Within AM05, Ti4GaAl3 (space group Pmmm) is found to have a density of states within about 0.4 eV of the Fermi level of 0.872 states/eV per atom.
Within PBE, substitutional In on the Sn site (InSn) in SnGe (space group R-3m) (1 of 14 replaced) is found to have a density of states within about 0.4 eV of the Fermi level of 0.133 states/eV per atom.
Substitutional Br on the Se site (BrSe) in NbWS$_{2}$Se$_{2}$ (space group P-6m2) (Br doping level: 25%) was studied in PBE+D3(BJ), where its density of states within about 0.4 eV of the Fermi level equals 0.233 states/eV per atom.
Substitutional Mo on the Mn site (MoMn) in BaMn$_{2}$Sb$_{2}$ (space group I4/mmm) (Mo doping level: 25%) was studied in r²SCAN (remark: not the ground state; doubtful), where its density of states within about 0.4 eV of the Fermi level equals 0.389 states/eV per atom, its spin polarisation near the Fermi level equals -38.40 %, its net spin moment of the cell equals 10.73 μB and its largest spin moment on one atom equals 3.948 μB.
Substitutional Mn on the Fe site (MnFe) in cubic Laves phase LuFe$_{2}$ (1 of 16 replaced) was studied in PBE, where its density of states within about 0.4 eV of the Fermi level equals 0.970 states/eV per atom, its spin polarisation near the Fermi level equals -5.93 %, its net spin moment of the cell equals 22.98 μB and its largest spin moment on one atom equals 1.834 μB.
Within LDA, Si2GeC (space group P63mc) is found to have a density of states within about 0.4 eV of the Fermi level of 0.199 states/eV per atom.
Within LAK, neutral Mo on the W site (MoW) in W$_{2}$MoC$_{3}$ (space group P-6m2) (24-atom supercell) is found to have a density of states within about 0.4 eV of the Fermi level of 0.155 states/eV per atom.
Within PBEsol, NbMoCN (space group P6$_{3}$mc) is found to have a density of states within about 0.4 eV of the Fermi level of 0.281 states/eV per atom.